## alpha-aluminum(III) oxide (R-3c), Nb substituting for Al (Nb_Al), charge -1, spin 3/2, about C3 symmetry, nucleus: Nb with 6 O at 2.11 to 2.16 Å, part of the defect and with the most spin
DD-PBE0 on HSE06 geometries results
remark: transition-metal guests' couplings missed their lab check; the orbital term is left out, and may be large
axial part (A∥ − A_iso)/2 of the niobium-93 hyperfine tensor: 0.84 MHz

## baddeleyite (zirconium(IV) oxide), pair made of Nb substituting for Zr and the F interstitial (Nb_Zr–F_i), charge -1, spin 1/2, about C1 symmetry, nucleus: Nb with 7 O at 1.97 to 2.39 Å, part of the defect and with the most spin
DD-PBE0 on HSE06 geometries results
remark: transition-metal guests' couplings missed their lab check; the orbital term is left out, and may be large
axial part (A∥ − A_iso)/2 of the niobium-93 hyperfine tensor: -98.1 MHz